DFT results

At the mBEEF level, C4MoNbSi2 (P3m1, trigonal) (P3m1 ordering, 20% unlike pairs) shows an electronic DOS in a window of about ±0.4 eV centered on the Fermi energy of 0.399 states/eV per atom. At the r2SCAN meta-GGA level, triple perovskite barium cobalt niobate (remark: doubtful: the run may have ended in a false, metastable or unconverged electronic or spin state) shows an electronic DOS in a window of about ±0.4 eV centered on the Fermi energy of 0.228 states/eV per atom and a spin polarization P close to the Fermi level of -99.99 %. At the DFT (PBEsol) level, CuNbNi (Pma2, orthorhombic) shows an electronic DOS in a window of about ±0.4 eV centered on the Fermi energy of 1.310 states/eV per atom, a polycrystalline shear modulus in the Voigt-Reuss-Hill approximation of 89.58 GPa, an aggregate Young's modulus Y (VRH) of 234.8 GPa, a Hill-averaged Poisson ratio of 0.310, a longitudinal wave velocity of the polycrystalline aggregate of 5.945 km/s and a S-wave velocity of the polycrystalline material of 3.118 km/s. According to N12, Cs4CrGeBr12 (R-3m) (-1.5% uniaxial strain along [0001]) has an electronic DOS in a window of about ±0.4 eV centered on the Fermi energy of 0.844 states/eV per atom, a spin polarization P close to the Fermi level of 27.16 % and a maximum local spin moment of 2.258 μB.